Q: What does the Bethe-Salpeter equation for an X-ray absorption spectrum (on r2SCAN's bands) give for nitrogen(III) fluoride (space group I23)?
A: The BSE-calculated cross-section σ at the first peak of the fluorine K-edge NEXAFS spectrum is 4.79 Mb.